formula; symmetry; system; method; remark; result
Be₂Zn₃Se₂Te₃; R3m, No. 160; -; PBE; -; "hole mass (harmonic mean over directions) 0.278 m_e; shear modulus (Hill average) 27.80 GPa; Young's modulus (Hill average) 70.82 GPa; elastic constant C11 89.79 GPa; elastic constant C12 32.94 GPa"
MgZn₅O₆; P-3m1, No. 164; -3% uniaxial strain parallel to [11-20]; PBE; doubtful; hole mass (harmonic mean over directions) 1.038 m_e
ordered Sc₀.₈₇₅In₀.₁₂₅N; P2/m, No. 10; -3% (001) biaxial strain; PBE; doubtful: the gap is so narrow that the bands may be inverted; hole mass (harmonic mean over directions) 0.407 m_e
AgCu5I6; Pm; +1.5% uniaxial strain along [010], other dimensions held; PBE+D3+SOC; -; hole mass (harmonic mean over directions) 0.398 m_e